Computed values

According to HSE06 on r²SCAN geometries, a Ga atom (bonded to 5 O; 3.86 Å from the defect) at interstitial H (charge -1; as H on metal; nearest metals Ga at 1.7 Å, Zn at 1.8 Å, Zn at 2.1 Å, Zn at 3.3 Å and Ga at 3.7 Å) in reduced-density amorphous InGaZnO4 (ρ = 5.53 g cm⁻³) (remark: such values missed their lab check; a learned potential made the glass; usually not the lowest form at this charge; includes a lasting rearrangement of the glass) has a NQCC C_Q for Ga-71 of -11.6 MHz.

According to r2SCAN, a Ga atom (bonded to 4 O; 2.58 Å from the defect) at interstitial H (charge -1; as a hydroxyl; nearest metals Ga at 2.6 Å, In at 2.6 Å, Ga at 2.6 Å, In at 2.7 Å and Ga at 3.1 Å) in amorphous In-Ga-Zn oxide (In:Ga:Zn = 2:2:1) (remark: such values missed their lab check; a learned potential made the glass; it may ionize in a larger cell; metals trap two of the electrons, and in HSE06 such forms are almost never as stable as charge +1) has a NQCC C_Q for Ga-71 of -31.4 MHz and a ηQ of 0.45.

At the r2SCAN level, a Ga atom (bonded to 4 O; 4.00 Å from the defect) at an O vacancy holding two H (charge +2; as one H on metal and a hydroxyl; the missing O was bonded to 3 In and 1 Ga; nearest metals In at 2.1 Å, Ga at 2.1 Å, In at 2.4 Å, In at 2.6 Å and In at 3.3 Å) in amorphous In-Ga oxide (In:Ga = 2:1) (remark: such values missed their lab check; a learned potential made the glass) shows a NQCC C_Q for Ga-71 of 8.8 MHz and a ηQ of 0.86.

According to HSE06 on r²SCAN geometries, a Ga atom (bonded to 5 O; 3.55 Å from the defect) at an O vacancy (charge +2; the missing O was bonded to 4 Ga; nearest metals Ga at 2.1 Å, Ga at 2.2 Å, Ga at 2.3 Å, Ga at 2.4 Å and Ga at 3.3 Å) in glassy Ga2O3 (remark: such values missed their lab check; a learned potential made the glass) has a NQCC C_Q for Ga-71 of 10.0 MHz.

At the HSE06 on r²SCAN geometries level, a Ga atom (bonded to 4 O; 3.95 Å from the defect) at interstitial H (charge +1; as a hydroxyl; nearest metals Ga at 2.4 Å, Zn at 2.5 Å, Zn at 2.5 Å, Zn at 2.6 Å and Zn at 2.8 Å) in Ga-Zn-O in the amorphous phase (Ga:Zn at. ratio 1:2) (remark: such values missed their lab check; a learned potential made the glass; includes a lasting rearrangement of the glass) shows a NQCC C_Q for Ga-71 of 26.2 MHz.

According to HSE06 on r²SCAN geometries, a Ga atom (bonded to 4 O and 1 H; to 4 O without the defect; 1.78 Å from the defect) at an O vacancy holding two H (charge +2; as one H on metal and a hydroxyl; the missing O was bonded to 2 Ga and 1 Zn; nearest metals Ga at 1.8 Å, Ga at 1.9 Å, Zn at 2.1 Å, Ga at 2.5 Å and Ga at 3.7 Å) in amorphous In-Ga-Zn oxide (In:Ga:Zn = 2:1:1) (remark: such values missed their lab check; a learned potential made the glass) has a NQCC C_Q for Ga-71 of 18.3 MHz.

At the r²SCAN with semicore states level, a Ga atom (bonded to 4 O at 1.84 to 1.91 Å) in amorphous mixed oxide of indium, gallium and zinc in the atomic proportions 3:1:2 (sample 2, generated by quenching, no defect introduced) (remark: such values missed their lab check; a learned potential made the glass) shows a NQCC C_Q for Ga-71 of 31.0 MHz.

According to r²SCAN with semicore states, a Ga atom (bonded to 4 O at 1.82 to 1.86 Å) (the 3rd highest in coupling of 3 such) in amorphous mixed oxide of indium, gallium and zinc in the atomic proportions 1:3:2 (sample 7, generated by quenching, no defect introduced) (remark: such values missed their lab check; a learned potential made the glass; the sign means little, as η is near 1) has a NQCC C_Q for Ga-71 of -15.4 MHz.